According to r2SCAN+rVV10, a surface Rh atom (bonded to 9 Rh, and to Cl of the adsorbate; level with the adsorbate-free surface's top heavy atom; one of 3 alike) beside adsorbed atomic Cl on bare (111)-oriented rhodium surface (coverage 1.01 × 10¹⁴ cm⁻²) has a shortest bond length Rh-Rh of 2.62 Å, a longest bond length Rh-Rh of 2.77 Å and a bond length Rh-Cl (to the adsorbate) of 2.41 Å.